compound	space group	case	method	remark	ionization potential (IP) [eV]	experiment
calcium lead sulfide (CaPb4S5)	Immm	(100) slab, 8.3 Å thin film	LAK	-	4.66	-
CdSnO3	R3c	(11-20) surface, 5.5 Å film	hybrid DFT (HSE06)	-	7.03	-
cadmium aluminum chloride (CdAlCl4)	P-1	2D sheet, layer count 2	rev-vdW-DF2	-	6.66	-
1T-stannic sulfide	-	2D sheet, 1L	r2SCAN+rVV10	-	7.10	SnS2 (P-3m1): ionisation energy = 6.44 eV (single crystal, 300 K, slight surface contamination, possible band bending, XPS)
Cd3STe2	P3m1	(11-20) surface, 4.4 Å film	hybrid DFT (HSE06)	-	6.09	-
NaAlSe2	I-42d	(110) surface, 4.7 Å film	hybrid DFT (HSE06)	-	6.13	-
Rb3HCl2	P-3m1	(11-20) surface, 9.0 Å film	HSE12	-	4.66	-
Zn2SeTe(010) surface	Cm	4.1 Å thin film	HISS	-	6.44	-
RaO	Fm-3m	(110) surface, 4.0 Å film	DFT (r2SCAN)	-	3.01	-
barium iridium aluminum oxide (BaIrAlO6)	P312	(11-20) slab, 10.1 Å thin film	TM	-	5.58	-
cesium lithium cadmium oxide (CsLiCdO2)	P-1	(010) slab, 22.5 Å thin film	DFT (r2SCAN)	-	3.77	-
gold indium telluride (AuInTe2)	P2_1	(100) slab, 20.5 Å thin film	DFT (PBEsol)	-	5.13	-
lanthanum iron fluoride (LaFeF6)	Fm-3m	(001) slab, 8.5 Å thin film	EV93	-	7.03	-
Mg6S5Se(010) surface	C2/m	16.6 Å thin film	HSE12s	-	5.64	-
Ba2CdB2O6	-	thin film exposing the (100) face, approximately 8 Å thick, with Sr on the outermost Ba sites	hybrid DFT (HSE06)	-	5.74	-
strontium calcium nitride (SrCa2N2)	P-3m1	(11-20) slab, 5.9 Å thin film	hybrid DFT (HSE06)	-	3.24	-
RaCa2As2	P-3m1	(10-11) surface, 11.2 Å film	vdW-DF-cx	-	3.32	-
NbMnIrAl	F-43m	(110) surface, 8.6 Å film	HISS	-	5.00	-
gallium aluminum nitride (GaAl4N5)	I-4	(100) slab, 13.9 Å thin film	hybrid DFT (HSE06)	-	6.48	-
GdSI	-	P substituting for S in a sheet, 1 in 12	DFT (r2SCAN)	-	6.64	-
manganese silver aluminum sulfide (Mn2Ag2AlS6)	-	thin film exposing the (010) face, with a thickness of about 10 Å, orientation given in the ordered crystal's own axes	hybrid DFT (HSE06)	doubtful: the cells may be in different spin or electronic states, so their differences needn't come from the stated change	5.86	-
Cu2CrSe4	P-42m	sheet, 2 layers	hybrid DFT (HSE06)	-	5.43	-
barium tin niobium oxide (BaSnNb2O8)	C2/m	(100) slab, 9.0 Å thin film	r2SCAN+SOC	-	6.19	-
Zn3SeTe2(010) surface	Cc	12.6 Å thin film	hybrid DFT (HSE06)	-	5.81	-
magnesium copper arsenide (MgCuAs)	P6_3mc	(11-20) slab, 6.1 Å thin film	mTASK	-	3.97	-
AuTlS2	P4/mbm	(100) surface, 3.7 Å film	r2SCAN+SOC	-	5.18	-
Hf4ZrS8Te2	-	neutral Zr antisite on the Hf site (5-fold site) in a sheet, 30-atom supercell	MS0	-	5.29	-
CdAs2 (cadmium diarsenide)	P4_12_12	(001) slab, 15.4 Å thin film	DFT (LDA)	-	4.87	-
SrWO4 (strontium tungsten oxide)	P2/c	(010) slab, 17.3 Å thin film	hybrid DFT (HSE06)	-	8.06	-
barium calcium germanide (BaCaGe)	Pnma	(100) slab, 4.2 Å thin film	SOGGA	-	2.31	-
InB3N4(11-20) surface	P3m1	4.1 Å thin film	DFT (r2SCAN)	-	5.09	-
Pb2SnS2Te	P-3m1	(11-20) surface, 8.5 Å film	SG4	-	4.28	-